Computed values

1. tetragonal TlS in I4/mcm: r2SCAN+rVV10 density 7.59 g/cm³, energy above competing phases 0 meV/atom, cohesive energy 3.02 eV/atom; vs measured: density 7.62 g/cm³ (tetragonal)
2. majindeite (Mg$_{2}$Mo$_{3}$O$_{8}$): r2SCAN+U density 5.41 g/cm³, energy above competing phases 68 meV/atom
3. Tb$_{3}$Co$_{2}$Ge$_{7}$ in Cmmm: r²SCAN density 8.42 g/cm³, energy above competing phases 10 meV/atom, states at Fermi level 0.49 per eV per atom
4. Tm$_{2}$MgC in R-3m: r²SCAN density 6.94 g/cm³, energy above competing phases 7 meV/atom, states at Fermi level 0.50 per eV per atom
5. In$_{2}$TeS$_{4}$ in I4/m: r2SCAN+rVV10 density 4.51 g/cm³, energy above competing phases 48 meV/atom, cohesive energy 3.38 eV/atom
6. CoPd$_{2}$Te$_{2}$ in Ibam: r²SCAN density 9.54 g/cm³, energy above competing phases 72 meV/atom, cohesive energy 3.72 eV/atom, states at Fermi level 0.39 per eV per atom
7. Mg$_{2}$TeO$_{5}$ in C2/c: r²SCAN density 4.80 g/cm³, energy above competing phases 10 meV/atom, cohesive energy 4.60 eV/atom
8. CuHgSI in Pna2$_{1}$: r²SCAN density 6.62 g/cm³, energy above competing phases 18 meV/atom, cohesive energy 2.43 eV/atom; vs measured: CuHgSI (orthorhombic, low-temperature): density 6.71 g/cm³
9. Ca$_{2}$MnTiO$_{5}$ in Ima2: r2SCAN+U density 3.82 g/cm³, energy above competing phases 35 meV/atom
10. RuAs$_{4}$ in C222$_{1}$: r²SCAN density 7.03 g/cm³, energy above competing phases 30 meV/atom, cohesive energy 3.80 eV/atom
11. A15 Nb$_{3}$Os in Pm-3n: r²SCAN density 11.43 g/cm³, energy above competing phases -60 meV/atom, cohesive energy 7.16 eV/atom, states at Fermi level 0.65 per eV per atom; vs measured: density 11.59 g/cm³
12. Y3Au4Zn2 in Imm2: r²SCAN density 10.46 g/cm³, energy above competing phases 19 meV/atom, cohesive energy 4.01 eV/atom, states at Fermi level 0.67 per eV per atom
13. VRu$_{4}$Ga$_{3}$ in R-3m: r²SCAN density 10.29 g/cm³, energy above competing phases 8 meV/atom, cohesive energy 5.24 eV/atom, states at Fermi level 0.53 per eV per atom
14. CsErHgSe3 in Cmcm: HSEsol density 6.76 g/cm³, energy above competing phases -13 meV/atom
15. Hg$_{5}$Te$_{4}$S in R3m: HSEsol density 7.99 g/cm³, energy above competing phases 29 meV/atom
16. InSe in I4/mmm: r2SCAN+rVV10 density 6.54 g/cm³, energy above competing phases 39 meV/atom, cohesive energy 3.29 eV/atom, states at Fermi level 0.05 per eV per atom; vs measured: InSe (rhombohedral, R3m): density 5.59 g/cm³
17. AgMgGaTe3 in C2221: r²SCAN density 5.11 g/cm³, energy above competing phases 14 meV/atom, cohesive energy 2.94 eV/atom
18. HfNb$_{5}$ in Cmmm: r²SCAN density 9.54 g/cm³, energy above competing phases 37 meV/atom, cohesive energy 6.37 eV/atom, states at Fermi level 1.34 per eV per atom
19. Cu3TiTe4 in P-43m: GGA-PBEsol density 6.36 g/cm³, energy above competing phases 25 meV/atom, states at Fermi level 0.81 per eV per atom
20. La$_{2}$SbS$_{5}$ in P-1: r²SCAN density 4.47 g/cm³, energy above competing phases 98 meV/atom, cohesive energy 4.73 eV/atom, states at Fermi level 0.06 per eV per atom
21. Ca$_{6}$Al$_{2}$O in C2/m: r²SCAN density 2.14 g/cm³, energy above competing phases 52 meV/atom, cohesive energy 3.31 eV/atom, states at Fermi level 0.37 per eV per atom
22. SrCaZn in Pnma: r²SCAN density 2.91 g/cm³, energy above competing phases 22 meV/atom, cohesive energy 1.93 eV/atom, states at Fermi level 1.03 per eV per atom
23. Li$_{2}$Sn$_{2}$S$_{3}$ in P-1: r2SCAN+rVV10 density 3.49 g/cm³, cohesive energy 3.65 eV/atom
24. Hf$_{3}$ZrN in P-1: r²SCAN density 11.38 g/cm³, cohesive energy 6.74 eV/atom, states at Fermi level 0.607 per eV per atom
25. chalcopyrite BeSnP$_{2}$: r2SCAN+rVV10 density 3.99 g/cm³, energy above competing phases 0 meV/atom, cohesive energy 3.91 eV/atom
26. Ba3TiO5 in I4/mcm: r²SCAN density 5.64 g/cm³, energy above competing phases -7 meV/atom, cohesive energy 5.95 eV/atom
27. Sr2MgWO6 in C2/m: r²SCAN density 6.43 g/cm³, cohesive energy 6.05 eV/atom
28. Mo$_{4}$Ni$_{3}$ in P6/mmm: r²SCAN density 9.98 g/cm³, energy above competing phases 71 meV/atom, cohesive energy 5.17 eV/atom, states at Fermi level 0.84 per eV per atom
29. MnCo$_{3}$Ge$_{2}$ in P-3m1, no spin: r²SCAN density 9.33 g/cm³, cohesive energy 3.98 eV/atom, states at Fermi level 1.20 per eV per atom
30. La3Pd7Ge4 in C2/m: r²SCAN density 8.97 g/cm³, energy above competing phases 34 meV/atom, cohesive energy 4.85 eV/atom, states at Fermi level 0.48 per eV per atom
31. Zr5Si3C in P63/mcm: r²SCAN density 5.89 g/cm³, energy above competing phases 27 meV/atom, cohesive energy 6.49 eV/atom, states at Fermi level 0.57 per eV per atom
32. Sc$_{2}$Mg$_{3}$Ni$_{2}$ in Cmmm: r²SCAN density 3.48 g/cm³, energy above competing phases -8 meV/atom, cohesive energy 3.49 eV/atom, states at Fermi level 0.50 per eV per atom